{"compound": "4H-carborundum", "system": "Mg on the Si site adjacent to Mg on the Si site, 4H polytype, charge -1, spin 3/2, on the hexagonal site of Si and the quasi-cubic site of Si, about C1 symmetry, nucleus: C with 3 Si at 1.82 to 1.84 Å and 1 Mg at 2.09 Å, 3.24 Å from the atom with the most spin", "method": "DD-PBE0 on HSE06 geometries", "isotropic ¹³C hyperfine coupling a [MHz]": 8.07, "axial ¹³C hyperfine coupling b (A∥ = a + 2b) [MHz]": 3.92, "net spin on the atom (in its Voronoi cell) [electrons]": 0.132}
{"compound": "Mo(110), with half a layer of O in threefold hollows (2×1)", "system": "Ti atom (bonded to 4 N, and to 2 O of the surface) of intact adsorbed Ti(NMe2)4, coverage 0.89 per nm²", "method": "RPBE ΔSCF on r²SCAN+rVV10 geometries", "remark": "not checked against measurements; at best metastable, as a reacted form is lower; less sure for a transition metal in a compound", "core-level Ti 2p3/2 binding-energy shift (relative to Ti bonded to 4 N in gaseous Ti(NMe2)4, after adding the adsorbate-free surface's work function) [eV]": -0.07}
{"compound": "conversion of [Cu(H2O)6]²⁺ to [Cu(C6H18N4)(H2O)]²⁺ in water with uptake of one C6H18N4 and loss of 5 H2O", "system": "ligand, in any protonation state: triethylenetetramine", "method": "PBE0-D3(BJ)/SMD//B3LYP-D4 with 12 explicit outer waters", "remark": "the same calculation in ωB97M-V/SMD missed its lab check; the method's mean absolute error on like measurements is 3.3 log units", "log10 of the binding constant at 25 °C": 30.2}
{"compound": "a single Pt adatom on monolayer WS2", "method": "transition-state theory on r²SCAN+rVV10", "remark": "this method missed its lab check on barriers", "rate per path of hopping in the easiest direction (25 °C) [s⁻¹]": 1800, "rate per path of hopping in the easiest direction (100 °C) [s⁻¹]": 150000, "rate per path of hopping in the easiest direction (250 °C) [s⁻¹]": 2.2e+07, "rate per path of hopping in the easiest direction (400 °C) [s⁻¹]": 3.6e+08}
{"compound": "ferroelectric HfO2 (space group Pca2_1) doped with yttrium at 12.5% of the cation sites in clusters of neighboring atoms and compensated by vacancies at 3.12% of the oxygen sites", "system": "Hf28Y4O62 cell at zero stress, coherent polarization reversal in which polar layers become spacers and vice versa", "method": "r²SCAN+rVV10", "volume per cation site (at the transition state) [Å³]": 33.92, "calculated band gap (at the transition state) [eV]": 4.3}
{"compound": "monoclinic gallia", "system": "Zn on the Ga site adjacent to Fe on the Ga site, charge 0, spin 2, on the Ga site with 4 O at a mean 1.84 Å and the Ga site with 6 O at a mean 2.00 Å, about C1 symmetry, nucleus: O with 3 Ga at 1.86 to 2.06 Å and 1 Fe at 2.13 Å, 2.13 Å from the atom with the most spin", "method": "r²SCAN on HSE06 geometries", "remark": "in a test radical the isotropic part was over 25% off the all-electron value", "isotropic ¹⁷O hyperfine coupling a [MHz]": -12.3, "axial ¹⁷O hyperfine coupling b (A∥ = a + 2b) [MHz]": -3.22}
{"compound": "antipolar orthorhombic Pbca Hf0.5Zr0.5O2 with a scandium cation fraction of 12.5% and a compensating oxygen-vacancy concentration of 3.12% of O sites", "system": "coherent with the (111) plane of the polar phase at -2% biaxial strain, in its own most stable orientation, one SQS supercell (Hf14Zr14Sc4O62)", "method": "r²SCAN+rVV10", "effective coordination number of O": 3.4, "mean bond length of O [Å]": 2.121}
{"compound": "monoclinic zirconium oxide", "space_group": "No. 14", "system": "B on the Zr site, charge state -1, off-site B (interstitial–vacancy-like), free-carrier scattering neglected, defect concentration 1×10²⁰ cm⁻³", "method": "HSE06 (partly with r²SCAN force constants) + T-matrix and Boltzmann transport", "remark": "the same calculation in r2SCAN missed its lab check on dopants that give free carriers; the defect's scattering is probably a little low; the host's anharmonic force constants fit less well than usual", "mean phonon-defect scattering rate from the force-constant change alone (1.5 THz) [ns⁻¹]": 8.2, "mean phonon-defect scattering rate from the force-constant change alone (2 THz) [ns⁻¹]": 32}
{"compound": "AlAs (F-43m) with Ge on 6.25% of the As sites (1.4×10²¹ cm⁻³)", "system": "periodic array of neutral dopants, at the undoped r2SCAN lattice, no spin-orbit coupling", "method": "TASK on r²SCAN geometries", "remark": "not checked against measurements", "mean energy of the Ge p level in the valence band (above the valence band edge) [eV]": -0.53, "bottom of the Ge p level in the valence band (above the valence band edge) [eV]": -0.73, "top of the Ge p level in the valence band (above the valence band edge) [eV]": -0.21, "filling of the Ge p level in the valence band [%]": 99, "share on Ge of the Ge p level in the valence band [%]": 32}
{"compound": "amorphous indium gallium zinc oxide with an atomic ratio of In:Ga:Zn = 1:3:6", "system": "Ga atom (bonded to 4 O; 3.92 Å from the defect) at an O vacancy (charge 0; the missing O was bonded to 2 Ga and 2 Zn; nearest metals Ga at 1.5 Å, Zn at 1.6 Å, Zn at 2.3 Å, Ga at 2.7 Å and Ga at 3.5 Å)", "method": "LAK on r²SCAN geometries", "remark": "such values missed their lab check; a learned potential made the glass", "quadrupole coupling C_Q of ⁷¹Ga [MHz]": 20.0}
{"compound": "an O vacancy near the interface of amorphous Al2O3 on monolayer WSe2", "system": "3.8 Å into the amorphous Al2O3 from interface 2, at a site bonded to 3 Al", "method": "TASK", "remark": "one site in one model; one charge is only metastable; not converged with the cell's size; a lower structure may be missing; the same calculation in HSE06 missed its lab check", "transition level above valence band of monolayer WSe2 (+2/+1) [eV]": 2.22}
{"compound": "CH2CN* dissociation into CH2* and CN* on the Hf/N-terminated HfN(100) surface", "method": "r²SCAN+rVV10//rev-vdW-DF2", "remark": "the same calculation in rev-vdW-DF2 missed its lab check", "activation barrier from the adsorbed reactant [eV]": 1.45}